1. La-Pd-Zn compound La2PdZn5 (Cmcm, orthorhombic): r²SCAN reflectance (450 nm) 53 %, reflectance (550 nm) 60 %, reflectance (633 nm) 65 %, reflectance (650 nm) 66 %
2. Ni8Si2P (C2/m, monoclinic): r²SCAN reflectance (450 nm) 49 %, reflectance (550 nm) 53 %, reflectance (633 nm) 53 %, reflectance (650 nm) 54 %
3. Y2Ru5InB2 (yttrium ruthenium indium boride) (P4/mbm, tetragonal): r²SCAN reflectance (450 nm) 43 %, reflectance (550 nm) 38 %, reflectance (633 nm) 50 %, reflectance (650 nm) 53 %
4. NbFe6Ge6 (P6/mmm): r²SCAN reflectance (450 nm) 53 %, reflectance (550 nm) 52 %, reflectance (633 nm) 54 %, reflectance (650 nm) 54 %
5. Mn-Rh-In compound MnRh4In3 (P4/mmm, tetragonal): r²SCAN reflectance (450 nm) 47 %, reflectance (550 nm) 51 %, reflectance (633 nm) 53 %, reflectance (650 nm) 53 %
6. Sm-type Ho: r²SCAN reflectance (450 nm) 54 %, reflectance (550 nm) 53 %, reflectance (633 nm) 56 %, reflectance (650 nm) 56 %
7. Sr-Mg-In compound SrMg3In4 (P4/mmm, tetragonal): r²SCAN reflectance (450 nm) 72 %, reflectance (550 nm) 73 %, reflectance (633 nm) 80 %, reflectance (650 nm) 81 %
8. Y2Ta2C3 (yttrium tantalum carbide) (C2/m, monoclinic): r²SCAN reflectance (450 nm) 37 %, reflectance (550 nm) 42 %, reflectance (633 nm) 47 %, reflectance (650 nm) 47 %
9. Pt8As (platinum arsenide) (I4/mmm, tetragonal): r²SCAN reflectance (450 nm) 70 %, reflectance (550 nm) 72 %, reflectance (633 nm) 74 %, reflectance (650 nm) 73 %
10. Ga-Al-Sn compound Ga5AlSn (P4/mmm, tetragonal): r²SCAN reflectance (450 nm) 87 %, reflectance (550 nm) 89 %, reflectance (633 nm) 90 %, reflectance (650 nm) 90 %
11. BaPd4SnAs2 (barium palladium tin arsenide) (P4/mmm, tetragonal): r²SCAN reflectance (450 nm) 41 %, reflectance (550 nm) 46 %, reflectance (633 nm) 59 %, reflectance (650 nm) 61 %
12. Y-Mo-Ga compound YMo2Ga2 (I4/mmm, tetragonal): r²SCAN reflectance (450 nm) 58 %, reflectance (550 nm) 59 %, reflectance (633 nm) 54 %, reflectance (650 nm) 54 %
13. Y-Sc-In-Al compound YScInAl (F-43m, cubic): r²SCAN reflectance (450 nm) 57 %, reflectance (550 nm) 59 %, reflectance (633 nm) 58 %, reflectance (650 nm) 59 %
14. La-Pt-Sn compound LaPtSn2 (Immm, orthorhombic): r²SCAN reflectance (450 nm) 47 %, reflectance (550 nm) 50 %, reflectance (633 nm) 48 %, reflectance (650 nm) 48 %
15. La-Pd-In compound La5PdIn4 (P4/mmm, tetragonal): r²SCAN reflectance (450 nm) 54 %, reflectance (550 nm) 60 %, reflectance (633 nm) 59 %, reflectance (650 nm) 59 %
16. Ca-Zr-Rh compound CaZrRh2 (P4/mmm, tetragonal): r²SCAN reflectance (450 nm) 37 %, reflectance (550 nm) 46 %, reflectance (633 nm) 51 %, reflectance (650 nm) 53 %
17. Ti-Pd-Au compound Ti2Pd2Au (Cmcm, orthorhombic): r²SCAN reflectance (450 nm) 47 %, reflectance (550 nm) 48 %, reflectance (633 nm) 49 %, reflectance (650 nm) 49 %
18. InGaO2 (R-3m): r²SCAN reflectance (450 nm) 46 %, reflectance (550 nm) 39 %, reflectance (633 nm) 35 %, reflectance (650 nm) 35 %
19. In9SnTe6 (indium tin telluride) (I4/m, tetragonal): r²SCAN+rVV10 reflectance (450 nm) 61 %, reflectance (550 nm) 63 %, reflectance (633 nm) 63 %, reflectance (650 nm) 63 %
20. YTi2Pd9 (P4/mmm): r²SCAN reflectance (450 nm) 56 %, reflectance (550 nm) 61 %, reflectance (633 nm) 66 %, reflectance (650 nm) 66 %
21. BaLaNi2Sb2 (barium lanthanum nickel antimonide) (P-3m1, trigonal): r²SCAN+rVV10 reflectance (450 nm) 28 %, reflectance (550 nm) 29 %, reflectance (633 nm) 43 %, reflectance (650 nm) 45 %
22. LaMnRuC2 (lanthanum manganese ruthenium carbide) (I-4m2, tetragonal): r²SCAN reflectance (450 nm) 46 %, reflectance (550 nm) 50 %, reflectance (633 nm) 51 %, reflectance (650 nm) 52 %
23. La2RuIr3Si4 (P-4m2): r²SCAN reflectance (450 nm) 47 %, reflectance (550 nm) 47 %, reflectance (633 nm) 50 %, reflectance (650 nm) 51 %
24. Th-Tc-Pb compound Th6TcPb2 (P-62m, hexagonal): r²SCAN reflectance (450 nm) 58 %, reflectance (550 nm) 62 %, reflectance (633 nm) 65 %, reflectance (650 nm) 66 %